Calculated properties

Within r²SCAN+rVV10, FrAlTe2 [C2/c] is found to have an electrons per atom (filled shells, Al 3p) of 1.9, an electrons per atom (filled shells, Te 5s) of 1.7, a band centre from the valence band top (filled shells, Te 5s) of -10.24 eV, an electrons per atom (filled shells, Te 5p) of 4.7 and a band centre from the valence band top (filled shells, Te 5p) of -1.60 eV.
orthorhombic B1 Nb1 Ru1 [Pmma, orthorhombic] was studied in r²SCAN, where its electrons per atom (filled shells, Nb 4d) equals 4.0, its band centre from the Fermi level (filled shells, Nb 4d) equals -3.59 eV, its electrons per atom (filled shells, Ru 4d) equals 7.2, its band centre from the Fermi level (filled shells, Ru 4d) equals -3.59 eV, its electrons per atom (filled shells, B 2p) equals 2.5 and its band centre from the Fermi level (filled shells, B 2p) equals -4.47 eV.
Y2MgPt3Ge4 [P-4m2] was studied in r²SCAN, where its electrons per atom (filled shells, Y 4d) equals 2.1, its band centre from the Fermi level (filled shells, Y 4d) equals -2.59 eV, its electrons per atom (filled shells, Pt 5d) equals 9.0, its band centre from the Fermi level (filled shells, Pt 5d) equals -3.94 eV, its electrons per atom (filled shells, Ge 4s) equals 1.4 and its band centre from the Fermi level (filled shells, Ge 4s) equals -9.14 eV.
Within r²SCAN+rVV10, triclinic Br7 Ru1 Tl3 [P1, triclinic] is found to have an electrons per atom (filled shells, Tl 6s) of 1.9, a band centre from the valence band top (filled shells, Tl 6s) of -4.07 eV, an electrons per atom (filled shells, Tl 6p) of 0.8, an electrons per atom (filled shells, Ru 4d) of 6.5, a band centre from the valence band top (filled shells, Ru 4d) of -3.06 eV and an electrons per atom (filled shells, Br 4p) of 5.3.
tetragonal Ca1 Co1 Cr1 P2 [I-4m2, tetragonal] was studied in r²SCAN, where its electrons per atom (filled shells, Cr 3d) equals 5.3, its band centre from the Fermi level (filled shells, Cr 3d) equals -2.50 eV, its electrons per atom (filled shells, Co 3d) equals 8.0, its band centre from the Fermi level (filled shells, Co 3d) equals -2.01 eV, its electrons per atom (filled shells, P 3p) equals 4.0 and its band centre from the Fermi level (filled shells, P 3p) equals -4.28 eV.
Within r²SCAN+U, rhombohedral BCAO [R-3, rhombohedral] is found to have an electrons per atom (filled shells, As 4p) of 1.2, a band centre from the valence band top (filled shells, As 4p) of -5.57 eV, an electrons per atom (filled shells, O 2p) of 5.1 and a band centre from the valence band top (filled shells, O 2p) of -3.39 eV.
Within r²SCAN, rhombohedral Al2 S6 Zn3 [R3, rhombohedral] is found to have an electrons per atom (filled shells, Zn 3d) of 10, a band centre from the valence band top (filled shells, Zn 3d) of -6.14 eV, an electrons per atom (filled shells, Al 3p) of 1.6, an electrons per atom (filled shells, S 3p) of 5.0 and a band centre from the valence band top (filled shells, S 3p) of -2.60 eV.
hexagonal Ce1 Tl1 Zn1 [P63/mmc, hexagonal] was studied in r²SCAN, where its electrons per atom (filled shells, Tl 6s) equals 1.4, its band centre from the Fermi level (filled shells, Tl 6s) equals -6.95 eV, its electrons per atom (filled shells, Tl 6p) equals 2.7 and its band centre from the Fermi level (filled shells, Tl 6p) equals -1.72 eV.
rhombohedral Ga1 Ni3 Ti4 [R-3m, rhombohedral] was studied in r²SCAN, where its electrons per atom (filled shells, Ti 3d) equals 2.9, its band centre from the Fermi level (filled shells, Ti 3d) equals -1.98 eV, its electrons per atom (filled shells, Ni 3d) equals 8.8, its band centre from the Fermi level (filled shells, Ni 3d) equals -2.38 eV, its electrons per atom (filled shells, Ga 4s) equals 1.2 and its band centre from the Fermi level (filled shells, Ga 4s) equals -7.26 eV.
Within r²SCAN+rVV10, RbYHgI6 [P312] is found to have an electrons per atom (filled shells, Rb 4p) of 6.0, a band centre from the valence band top (filled shells, Rb 4p) of -9.85 eV, an electrons per atom (filled shells, Y 4d) of 1.7, an electrons per atom (filled shells, Hg 5d) of 10, a band centre from the valence band top (filled shells, Hg 5d) of -5.81 eV and an electrons per atom (filled shells, I 5p) of 5.4.
monoclinic In1 O2 W1 [C2/m, monoclinic] was studied in r²SCAN+U, where its electrons per atom (filled shells, O 2p) equals 5.0 and its band centre from the Fermi level (filled shells, O 2p) equals -5.16 eV.
monoclinic Cl1 Cu1 S2 [P21/c, monoclinic] was studied in r²SCAN+rVV10, where its electrons per atom (filled shells, Cu 3d) equals 9.7, its band centre from the valence band top (filled shells, Cu 3d) equals -1.73 eV, its electrons per atom (filled shells, S 3p) equals 4.1, its electrons per atom (filled shells, Cl 3p) equals 5.6 and its band centre from the valence band top (filled shells, Cl 3p) equals -3.00 eV.
monoclinic C3 Ga3 Nb4 Ta2 [C2/c, monoclinic] was studied in r²SCAN, where its electrons per atom (filled shells, Ga 4p) equals 2.2, its band centre from the Fermi level (filled shells, Ga 4p) equals -3.17 eV, its electrons per atom (filled shells, C 2p) equals 3.2 and its band centre from the Fermi level (filled shells, C 2p) equals -4.96 eV.
tetragonal Ag4 Mg3 Sc1 [P4/mmm, tetragonal] was studied in r²SCAN, where its electrons per atom (filled shells, Sc 3d) equals 2.0, its band centre from the Fermi level (filled shells, Sc 3d) equals -1.80 eV, its electrons per atom (filled shells, Ag 4d) equals 9.8 and its band centre from the Fermi level (filled shells, Ag 4d) equals -5.33 eV.
Within r²SCAN, orthorhombic Au2 Ge2 Sr5 [Cmce, orthorhombic] is found to have an electrons per atom (filled shells, Au 5d) of 9.9, a band centre from the Fermi level (filled shells, Au 5d) of -4.69 eV, an electrons per atom (filled shells, Ge 4s) of 1.7, a band centre from the Fermi level (filled shells, Ge 4s) of -7.76 eV, an electrons per atom (filled shells, Ge 4p) of 3.9 and a band centre from the Fermi level (filled shells, Ge 4p) of -1.50 eV.
Within r²SCAN, trigonal Ag2 Al2 Ga1 [P-3m1, trigonal] is found to have an electrons per atom (filled shells, Al 3p) of 2.2 and a band centre from the Fermi level (filled shells, Al 3p) of -4.59 eV.
Within r²SCAN, Ca2Ni15Zn2 [R-3m] is found to have an electrons per atom (filled shells, Ni 3d) of 8.9, a band centre from the Fermi level (filled shells, Ni 3d) of -2.00 eV, an electrons per atom (filled shells, Zn 3d) of 10 and a band centre from the Fermi level (filled shells, Zn 3d) of -7.56 eV.
Within r²SCAN, orthorhombic La2 Pd1 Pt1 Si4 [Amm2, orthorhombic] is found to have an electrons per atom (filled shells, La 5d) of 2.3, a band centre from the Fermi level (filled shells, La 5d) of -2.64 eV, an electrons per atom (filled shells, La 4f) of 0.2, a band centre from the Fermi level (filled shells, La 4f) of -1.90 eV, an electrons per atom (filled shells, Pd 4d) of 9.2 and a band centre from the Fermi level (filled shells, Pd 4d) of -4.27 eV.
Within r²SCAN+rVV10, (ClO2)RuF6 [P2/c] is found to have an electrons per atom (filled shells, F 2p) of 5.5 and a band centre from the valence band top (filled shells, F 2p) of -2.96 eV.
Nb4GeC2N [P-6m2] was studied in r²SCAN, where its electrons per atom (filled shells, Nb 4d) equals 3.7, its band centre from the Fermi level (filled shells, Nb 4d) equals -3.72 eV, its electrons per atom (filled shells, Ge 4s) equals 1.4, its band centre from the Fermi level (filled shells, Ge 4s) equals -9.11 eV, its electrons per atom (filled shells, Ge 4p) equals 2.7 and its band centre from the Fermi level (filled shells, Ge 4p) equals -3.49 eV.
Within r²SCAN, BaAgAu2Zn [I-4m2] is found to have an electrons per atom (filled shells, Ba 5p) of 6.0, a band centre from the Fermi level (filled shells, Ba 5p) of -13.81 eV, an electrons per atom (filled shells, Ag 4d) of 9.9, a band centre from the Fermi level (filled shells, Ag 4d) of -4.69 eV, an electrons per atom (filled shells, Au 5d) of 9.8 and a band centre from the Fermi level (filled shells, Au 5d) of -4.60 eV.
orthorhombic Ni1 Pd1 [Cmcm, orthorhombic] was studied in r²SCAN, where its electrons per atom (filled shells, Ni 3d) equals 8.7, its band centre from the Fermi level (filled shells, Ni 3d) equals -1.97 eV, its electrons per atom (filled shells, Pd 4d) equals 9.3 and its band centre from the Fermi level (filled shells, Pd 4d) equals -3.04 eV.
orthorhombic Al3 Ba2 Ga5 [Ibam, orthorhombic] was studied in r²SCAN, where its electrons per atom (filled shells, Ba 5p) equals 5.9, its band centre from the Fermi level (filled shells, Ba 5p) equals -13.65 eV, its electrons per atom (filled shells, Ga 4s) equals 1.1, its band centre from the Fermi level (filled shells, Ga 4s) equals -6.40 eV, its electrons per atom (filled shells, Ga 4p) equals 2.4 and its band centre from the Fermi level (filled shells, Ga 4p) equals -3.02 eV.
Within r²SCAN+rVV10, rhombohedral Cl1 Ir1 Te2 [R3m, rhombohedral] is found to have an electrons per atom (filled shells, Cl 3p) of 5.4 and a band centre from the valence band top (filled shells, Cl 3p) of -3.47 eV.
tetragonal Ag2 Au1 S4 Sn1 [I-42m, tetragonal] was studied in r²SCAN, where its electrons per atom (filled shells, Ag 4d) equals 9.8, its band centre from the Fermi level (filled shells, Ag 4d) equals -3.40 eV, its electrons per atom (filled shells, Au 5d) equals 9.5, its band centre from the Fermi level (filled shells, Au 5d) equals -3.34 eV, its electrons per atom (filled shells, Sn 5s) equals 1.2 and its band centre from the Fermi level (filled shells, Sn 5s) equals -8.63 eV.
Within r²SCAN, ZrTiPdAu [P4mm] is found to have an electrons per atom (filled shells, Zr 4d) of 3.1, a band centre from the Fermi level (filled shells, Zr 4d) of -1.75 eV, an electrons per atom (filled shells, Ti 3d) of 2.8, a band centre from the Fermi level (filled shells, Ti 3d) of -1.38 eV, an electrons per atom (filled shells, Pd 4d) of 9.3 and a band centre from the Fermi level (filled shells, Pd 4d) of -3.22 eV.
Within r²SCAN, YPtCu [Cmcm] is found to have an electrons per atom (filled shells, Y 4d) of 2.1, a band centre from the Fermi level (filled shells, Y 4d) of -2.83 eV, an electrons per atom (filled shells, Pt 5d) of 9.1, a band centre from the Fermi level (filled shells, Pt 5d) of -3.59 eV, an electrons per atom (filled shells, Cu 3d) of 9.7 and a band centre from the Fermi level (filled shells, Cu 3d) of -2.74 eV.
rhombohedral Ag1 Al3 Gd2 [R-3m, rhombohedral] was studied in r²SCAN, where its electrons per atom (filled shells, Al 3p) equals 2.3 and its band centre from the Fermi level (filled shells, Al 3p) equals -2.92 eV.
Within r²SCAN+rVV10, Tl2InAt3 [Immm] is found to have an electrons per atom (filled shells, In 5p) of 1.0, a band centre from the valence band top (filled shells, In 5p) of -3.37 eV, an electrons per atom (filled shells, At 6p) of 5.1 and a band centre from the valence band top (filled shells, At 6p) of -2.21 eV.
Within r²SCAN+U, tetragonal Ra2Cu2CmNbO8 [P4/mmm, tetragonal] is found to have an electrons per atom (filled shells, Nb 4d) of 2.6, a band centre from the valence band top (filled shells, Nb 4d) of -4.74 eV, an electrons per atom (filled shells, O 2p) of 5.1 and a band centre from the valence band top (filled shells, O 2p) of -3.05 eV.
trigonal Br1 H2 Y1 [P-3m1, trigonal] was studied in r²SCAN+rVV10, where its electrons per atom (filled shells, Y 4d) equals 1.9, its band centre from the valence band top (filled shells, Y 4d) equals -3.80 eV, its electrons per atom (filled shells, H 1s) equals 1.2, its band centre from the valence band top (filled shells, H 1s) equals -3.96 eV, its electrons per atom (filled shells, Br 4p) equals 5.3 and its band centre from the valence band top (filled shells, Br 4p) equals -3.53 eV.
Within r²SCAN, Hf4Nb2In3C3 [C2/c] is found to have an electrons per atom (filled shells, Hf 5d) of 2.9, a band centre from the Fermi level (filled shells, Hf 5d) of -3.01 eV, an electrons per atom (filled shells, Nb 4d) of 4.1, a band centre from the Fermi level (filled shells, Nb 4d) of -2.93 eV, an electrons per atom (filled shells, In 5s) of 1.1 and a band centre from the Fermi level (filled shells, In 5s) of -5.71 eV.